| compound | case | functional | remark | Fermi level above the amorphous SiO2 VBM at which charge states 0 and -1 have equal formation energy [eV] | trap depth below the conduction band of amorphous SiO2, 0/-1 transition [eV] |
|---|---|---|---|---|---|
| Si vacancy near the interface of SiO2 on 4H-SiC(11-20) | 4-fold C-coordinated site in 4H-SiC, 2.2 Å away from interface 2 | HSE | one site in one model; a metastable level; the defect moves or rebonds away from this site; includes a wider rearrangement of the stack; this method missed its lab check | 4.21 | 3.26 |